Calculated properties

Calculations on TaMo₃C₄ (Pm-3m) with AM05 yield a formation energy of -0.09 eV/atom. Calculations on SnSiO4 (P21/c) with LDA (remark: doubtful: it includes the strain energy of another functional's geometry) yield a formation energy of -2.48 eV/atom. Calculations on MnCoAlSi (F-43m) with optB88-vdW yield a formation energy of -0.40 eV/atom. With RPBE, we obtain for B2 CoGa (Pm-3m) a formation energy of -0.23 eV/atom. When it is measured, the formation enthalpy is -71 kJ/mol (B2).